Computed values

Crystal & Symmetry & System & Method & Remark & ΔE vs. Cmm2 order [meV per atom] \\
\hline
V2MoO8 & C2, #5 & - & MACE-MPA-0 (machine-learned potential) & doubtful: a label or description may not fit the structure that was computed & 14.93 \\
Cu3VSe2Te2 & Cmm2, #35 & ordered, space group P1 & PBEsol0 & doubtful: it includes the strain energy of another functional's geometry & -0.022 \\